Relaxed structures from a DFT study of MoCl5 adsorbed on fluorinated anatase TiO2(101), with 5.2 terminal F and 5.2 bridging F per nm²

They can include metastable forms and reference structures, such as a clean host or a free molecule. Learned potentials proposed many of the starting structures, and made any amorphous part.

A slab (Cl5F24MoO84Ti48, net moment 1 μB), relaxed in r2SCAN+rVV10 with the first 42 atoms held:
162
Lattice="11.3252 0 0 0 10.2475 0 0 0 36" pbc="T T F"
F 3.767 3.546 5.002
F 7.538 3.544 5.002
F 11.314 3.545 5
F 1.879 8.669 5.002
F 5.65 8.667 5.001
F 9.429 8.669 5.001
F 3.764 1.224 6.089
F 7.542 1.224 6.09
F 11.317 1.224 6.089
F 1.877 6.347 6.089
F 5.652 6.347 6.089
F 9.429 6.348 6.089
Ti 3.766 3.128 6.697
Ti 7.542 3.128 6.697
Ti 11.317 3.127 6.695
Ti 1.878 8.25 6.697
Ti 5.652 8.25 6.696
Ti 9.428 8.251 6.696
O 1.878 3.411 6.979
O 5.653 3.412 6.982
O 9.428 3.411 6.98
O 3.765 8.535 6.982
O 7.541 8.535 6.98
O 11.316 8.536 6.98
O 3.765 4.921 7.495
O 7.541 4.921 7.494
O 11.316 4.92 7.494
O 1.878 10.044 7.495
O 5.653 10.044 7.493
O 9.428 10.045 7.494
Ti 3.766 0.142 7.724
Ti 7.541 0.141 7.724
Ti 11.317 0.142 7.724
Ti 1.879 5.265 7.725
Ti 5.654 5.265 7.725
Ti 9.43 5.266 7.725
O 3.767 1.957 8.402
O 7.542 1.957 8.403
O 11.316 1.958 8.403
O 1.879 7.081 8.402
O 5.655 7.081 8.403
O 9.43 7.081 8.403
O 1.878 4.925 9.568
O 5.653 4.925 9.569
O 9.429 4.925 9.568
O 3.766 10.048 9.568
O 7.54 10.048 9.568
O 11.316 10.049 9.568
Ti 3.766 1.677 10.265
Ti 7.541 1.677 10.264
Ti 11.316 1.677 10.264
Ti 1.879 6.8 10.265
Ti 5.654 6.8 10.265
Ti 9.429 6.8 10.265
O 1.879 2.02 10.467
O 5.654 2.02 10.468
O 9.429 2.02 10.468
O 3.766 7.144 10.467
O 7.541 7.144 10.467
O 11.317 7.144 10.467
O 3.766 3.508 11.027
O 7.541 3.509 11.027
O 11.316 3.508 11.027
O 1.879 8.632 11.027
O 5.653 8.632 11.028
O 9.429 8.632 11.027
Ti 1.879 3.855 11.221
Ti 5.654 3.855 11.221
Ti 9.429 3.855 11.22
Ti 3.766 8.98 11.22
Ti 7.541 8.979 11.22
Ti 11.316 8.979 11.22
O 3.766 0.589 11.908
O 7.541 0.589 11.907
O 11.316 0.589 11.907
O 1.88 5.713 11.908
O 5.653 5.713 11.908
O 9.429 5.713 11.907
O 1.879 3.556 13.096
O 5.653 3.555 13.097
O 9.428 3.556 13.096
O 3.766 8.679 13.098
O 7.541 8.678 13.096
O 11.316 8.679 13.096
Ti 3.766 0.288 13.775
Ti 7.541 0.287 13.774
Ti 11.316 0.286 13.774
Ti 1.879 5.41 13.775
Ti 5.653 5.41 13.775
Ti 9.429 5.411 13.774
O 1.878 0.635 13.976
O 5.653 0.635 13.976
O 9.428 0.635 13.976
O 3.766 5.76 13.979
O 7.541 5.76 13.975
O 11.317 5.76 13.975
O 3.766 2.122 14.54
O 7.54 2.121 14.54
O 11.316 2.122 14.54
O 1.879 7.245 14.542
O 5.653 7.245 14.543
O 9.429 7.245 14.541
Ti 1.878 2.46 14.747
Ti 5.654 2.46 14.746
Ti 9.429 2.461 14.745
Ti 3.766 7.586 14.745
Ti 7.541 7.584 14.745
Ti 11.316 7.584 14.746
O 1.876 4.347 15.431
O 5.656 4.346 15.431
O 9.429 4.348 15.43
O 3.765 9.474 15.434
O 7.541 9.47 15.429
O 11.316 9.47 15.43
O 1.881 2.19 16.611
O 5.65 2.189 16.612
O 9.428 2.192 16.608
O 3.764 7.318 16.614
O 7.542 7.315 16.611
O 11.317 7.314 16.611
Ti 1.877 4.031 17.261
Ti 5.655 4.03 17.261
Ti 9.429 4.031 17.26
Ti 3.765 9.16 17.264
Ti 7.541 9.159 17.259
Ti 11.315 9.157 17.26
O 3.766 4.367 17.508
O 7.541 4.362 17.515
O 11.316 4.364 17.514
O 1.878 9.49 17.516
O 5.652 9.492 17.512
O 9.428 9.484 17.514
O 7.544 0.758 18.018
O 11.312 0.758 18.015
O 1.878 5.878 18.033
O 5.655 5.878 18.026
O 9.428 5.879 18.026
O 3.765 0.751 18.058
Ti 1.874 1.036 18.326
Ti 5.656 1.035 18.326
Ti 9.429 1.034 18.322
Ti 3.767 6.158 18.31
Ti 7.542 6.159 18.315
Ti 11.316 6.159 18.322
F 1.884 2.94 18.91
F 5.649 2.937 18.912
F 9.429 2.936 18.909
F 3.772 8.065 18.914
F 7.535 8.066 18.91
F 11.316 8.063 18.911
F 1.818 0.619 20.019
F 5.705 0.604 20.019
F 9.428 0.606 20.016
F 3.777 5.744 20.011
F 7.543 5.749 20.017
F 11.306 5.741 20.02
Cl 1.833 7.94 21.724
Cl 5.726 7.877 21.728
Cl 3.757 0.113 22.462
Mo 3.793 8.089 22.791
Cl 3.676 5.842 23.253
Cl 3.787 8.476 24.996
